r2SCAN+SOC run on Cu2HfTe3 (Imm2) (remark: doubtful: it includes the strain energy of another functional's geometry) finished: ΔEf = -0.3 eV per atom
MACE-MPA-0 (machine-learned potential) run on Cu3TaS3Te (R3m) finished: ΔEf = -0.5 eV per atom
DFT-PBEsol run on Hf6MnAs2 (P-62m) finished: ΔEf = -0.6 eV per atom
SevenNet-0 (machine-learned potential) run on Pb2Cd3SeTe4 (I4mm) finished: ΔEf = -0.4 eV per atom
rev-vdW-DF2 run on HfS2O6 (P-3m1) finished: ΔEf = -2.1 eV per atom
TPSS run on Cd2Sn3O8 (C2/m) (remark: doubtful: it includes the strain energy of another functional's geometry) finished: ΔEf = -1.5 eV per atom
SevenNet-0 (machine-learned potential) run on Nb6Cr5Ni (Immm) finished: ΔEf = 0.0 eV per atom
r2SCAN+D3(BJ) run on C6H18N8O6Te2 (P-1) finished: ΔEf = -0.5 eV per atom
SOGGA11 run on Co6Cu (C2/m) (remark: doubtful: it includes the strain energy of another functional's geometry) finished: ΔEf = 0.1 eV per atom
r2SCAN-L run on Nb3Cr (C2/m) finished: ΔEf = 0.1 eV per atom
vdW-DF-C09 run on Cs2VBr4I2 (I4/mmm) (remark: doubtful: it includes the strain energy of another functional's geometry) finished: ΔEf = -1.6 eV per atom
DFT-HSE06 run on PbHgSe2 (C2/m) (remark: doubtful: it includes the strain energy of another functional's geometry) finished: ΔEf = -0.3 eV per atom
WC run on BaRhTeO6 (P312) (remark: doubtful: it includes the strain energy of another functional's geometry) finished: ΔEf = -1.5 eV per atom
DFT-HSE06 run on Cd2Be5S7 (R3m) (remark: doubtful: it includes the strain energy of another functional's geometry) finished: ΔEf = -0.9 eV per atom
DFT-HSE06 run on Nb5RuGe2 (P-4m2) finished: ΔEf = -0.5 eV per atom
rSCAN run on ordered Hf0.5Ti1.5Sn (P-3m1), P-3m1 ordering, 43% unlike pairs (remark: doubtful: it includes the strain energy of another functional's geometry) finished: ΔEf = -0.3 eV per atom